Computed values

Compound, System, Functional, Remark, Passivation reaction energy (negative if exothermic) exchanging atoms with O2 molecules and H2 molecules (Fermi level at mid-gap of 4H-SiC) [eV], "ΔEr of passivation by H2O releasing 1/2 H2 (ΔEr < 0 exothermic), EF = midgap of 4H-SiC [eV]"
Si3≡C• + OH near the polar-face SiO2/4H-SiC interface, "0.9 Å into the 4H-SiC from interface 2, the C face, (000-1), of 4H-SiC against SiO2", HSE, "one site in one model; the site was built around H, so may be tight; a lower structure may be missing; its depth differs with its charge; not checked against measurements", -2.28, 0.34